{"compound": "single arsenic vacancy near the interface of fully strained In0.5Ga0.5As on (001)-oriented InP", "system": "distance from interface 1 into the In0.5Ga0.5As: 0.8 Å", "method": "HISS", "remark": "one site in one model; one charge is only metastable; the same calculation in HSE06 missed its lab check", "transition level above valence band of In0.5Ga0.5As (+3/+1) [eV]": -0.07, "transition level above valence band of In0.5Ga0.5As (+2/+1) [eV]": -0.27, "transition level above valence band of In0.5Ga0.5As (+1/0) [eV]": 0.86, "transition level above valence band of In0.5Ga0.5As (+1/-1) [eV]": 0.86, "transition level above valence band of In0.5Ga0.5As (0/-1) [eV]": 0.86, "transition level above valence band of In0.5Ga0.5As (-1/-2) [eV]": 1.34}
{"compound": "interstitial O close to the interface of Al2O3 on the As-terminated (001) surface of In0.5Ga0.5As", "system": "0.0 Å into the amorphous Al2O3 from interface 1, the upper As-terminated (001) face of In0.5Ga0.5As against Al2O3, bonded to 2 Al + 1 Ga at charge 0, bonded to 2 Al at charge -2", "method": "r²SCAN", "remark": "one site in one model; one charge is only metastable; the glass itself may hold the carrier; the defect moves or rebonds away from this site; the same calculation in HSE06 missed its lab check", "transition level above valence band of In0.5Ga0.5As (0/-2) [eV]": 0.79}